{"compound": "ScNbPd14", "space_group": "P4/mmm", "system": "neutral Pd vacancy (site 5 of 5), 32-atom cell, from the pure elements", "method": "OFR2", "remark": "doubtful: it includes the strain energy of another functional's geometry", "E_f [eV]": 1.71}
{"compound": "Pt3NiCu4", "space_group": "Amm2", "system": "neutral Pt-on-Cu antisite (next to 7 Cu and 5 Pt), 32 atoms per supercell, pure elements as reference", "method": "MACE-MPA-0 (machine-learned potential)", "E_f [eV]": 0.22}
{"compound": "V2Pd", "space_group": "Fd-3m", "system": "neutral vacant Pd site, V-rich environment, 24 atoms per supercell", "method": "AM05", "remark": "doubtful: it includes the strain energy of another functional's geometry", "E_f [eV]": 3.93}
{"compound": "Zr3MoSi2", "space_group": "Pmc21", "system": "neutral vacant Zr site (site 3 of 3), 24 atoms per supercell, pure elements as reference", "method": "r2SCAN+SOC", "remark": "doubtful: it includes the strain energy of another functional's geometry", "E_f [eV]": 3.44}
{"compound": "CaScCuS2Te", "space_group": "Cmcm", "system": "neutral vacant Ca site, 36 atoms per supercell, pure elements as reference", "method": "r2SCAN+SOC", "remark": "doubtful: it includes the strain energy of another functional's geometry", "E_f [eV]": 3.92}
{"compound": "Ca2Nb3O8", "space_group": "C2/m", "system": "neutral vacant O site (next to 2 Nb), 26 atoms per supercell, pure elements as reference", "method": "AM05", "remark": "doubtful: it includes the strain energy of another functional's geometry", "E_f [eV]": 5.99}
{"compound": "Ni5AuSn2", "space_group": "Ama2", "system": "neutral Sn-on-Au antisite, 48 atoms per supercell, pure elements as reference", "method": "r2SCAN", "E_f [eV]": 0.56}
{"compound": "In2Al5As6Sb", "space_group": "Cm", "system": "neutral vacant Al site (site 2 of 5), 42 atoms per supercell, pure elements as reference", "method": "r2SCAN", "remark": "doubtful", "E_f [eV]": 4.28}
{"compound": "InGa2AlP4", "space_group": "Amm2", "system": "neutral P-on-Ga antisite (site 1 of 2), 32 atoms per supercell, pure elements as reference", "method": "PBEsol", "E_f [eV]": 2.41}
{"compound": "La5AgS8", "space_group": "I-4", "system": "neutral Ag-on-La antisite (site 2 of 2), 28-atom cell, from the pure elements", "method": "PBEsol", "E_f [eV]": 6.27}
{"compound": "HfPt4Se10", "space_group": "P-3m1", "system": "neutral Hf-on-Pt antisite (site 1 of 2), 45 atoms per supercell, pure elements as reference", "method": "rev-vdW-DF2", "remark": "doubtful: it includes the strain energy of another functional's geometry", "E_f [eV]": -2.33}
{"compound": "Sc2PbZrO6", "space_group": "R3", "system": "neutral vacant Sc site (site 2 of 2), 70 atoms per supercell, pure elements as reference", "method": "HSE06", "E_f [eV]": 10.59}
{"compound": "Ga3Al5As8", "space_group": "Pm", "system": "neutral As-on-Ga antisite (site 2 of 3), 64 atoms per supercell, pure elements as reference", "method": "HSE06", "remark": "doubtful: it includes the strain energy of another functional's geometry", "E_f [eV]": 2.47}
{"compound": "Mo6PtAg", "space_group": "Pm-3", "system": "neutral Ag-on-Pt antisite, 32-atom cell, from the pure elements", "method": "OFR2", "remark": "doubtful: it includes the strain energy of another functional's geometry", "E_f [eV]": 1.99}
{"compound": "Al3N2P", "space_group": "I-4m2", "system": "neutral vacant Al site (next to 4 N), 54 atoms per supercell, pure elements as reference", "method": "BLYP+D3(BJ)", "remark": "doubtful: it includes the strain energy of another functional's geometry", "E_f [eV]": 5.63}
{"compound": "YPtZnAl2", "space_group": "I4mm", "system": "neutral Al-on-Pt antisite, 25 atoms per supercell, pure elements as reference", "method": "HSE06", "remark": "doubtful: it includes the strain energy of another functional's geometry", "E_f [eV]": 1.93}
{"compound": "Y3Sc2AlN6", "space_group": "C2/m", "system": "neutral vacant N site (site 1 of 2), 36 atoms per supercell, pure elements as reference", "method": "PBEsol", "E_f [eV]": 3.12}
{"compound": "Sn4PtS10", "space_group": "P-3m1", "system": "neutral Pt-on-Sn antisite (site 2 of 2), 45 atoms per supercell, pure elements as reference", "method": "LDA", "remark": "doubtful: it includes the strain energy of another functional's geometry", "E_f [eV]": -0.25}
{"compound": "YScCSe", "space_group": "P63mc", "system": "neutral vacant Se site, 32 atoms per supercell, pure elements as reference", "method": "PET-OMat-S (machine-learned potential)", "E_f [eV]": 3.47}
{"compound": "Pt2Ni3Sn4", "space_group": "P3m1", "system": "neutral vacant Ni site (next to 2 Pt and 6 Sn), 36 atoms per supercell, pure elements as reference", "method": "r2SCAN+rVV10", "E_f [eV]": 0.94}
{"compound": "CaYPd8B2", "space_group": "P-31m", "system": "neutral vacant Pd site (12-fold site), 36 atoms per supercell, pure elements as reference", "method": "PET-OMat-S (machine-learned potential)", "E_f [eV]": 1.50}
{"compound": "Ti3MoSi4", "space_group": "Pm", "system": "neutral Ti-on-Mo antisite, 32-atom cell, from the pure elements", "method": "PBEsol", "E_f [eV]": -1.11}
{"compound": "Mn3Co2Pt2Ni5", "space_group": "Pm", "system": "neutral vacant Mn site (next to 2 Co, 9 Ni and 1 Pt), 24 atoms per supercell, pure elements as reference", "method": "r2SCAN+rVV10", "remark": "doubtful: it includes the strain energy of another functional's geometry", "E_f [eV]": 3.11}
{"compound": "VNi", "space_group": "P4/nmm", "system": "neutral vacant Ni site, Ni-rich environment, 32 atoms per supercell", "method": "PET-OMat-S (machine-learned potential)", "E_f [eV]": 1.67}